Simulation summary

Compound  Space group  Case  Theory  Remark  Result
Re₃MoS₄Te₄  #160  neutral interstitial Re, 48-atom supercell, referenced to the pure elements  r²SCAN  -  E_f 3.6 eV
Mg2Si  Fm-3m  neutral Si-on-Mg antisite, 24-atom cell  TASK  doubtful  total spin moment per cell 0.219 Bohr magnetons; maximum spin magnetic moment on a single atom 0.033 Bohr magnetons
GaAlN2  -  (110) film, about 8 Å thick ({100} on the underlying cubic axes), with Y for the outermost Al  r²SCAN  doubtful  mean density of states in a window of roughly ±0.2 eV centred on E_F 0.087 states/eV per atom
Al₃Ga₃As₄P₂  #1  -  GGA-PBEsol  -  static dielectric constant ε_0 13
VInC₂  #156  -  SevenNet-l3i5 (machine-learned potential)  -  ΔE_f 0.6 eV atom⁻¹
pyrite-type palladium diselenide  -  (001) face, thickness t = 12.5 Å  GGA-PBEsol  -  mean distance to the closest neighbouring atom 2.459 Å; film thickness (nucleus to nucleus) 10.83 Å; minimum distance between any two atoms 2.399 Å
MnP-type ruthenium monophosphide  -  (100) face, thickness t = 5.5 Å  GGA-PBEsol  -  mean distance to the closest neighbouring atom 2.298 Å; film thickness (nucleus to nucleus) 4.650 Å; minimum distance between any two atoms 2.296 Å
L12 Cu₃Pt  -  (111) face, thickness t = 8.6 Å  WC  -  workfunction 5.0 eV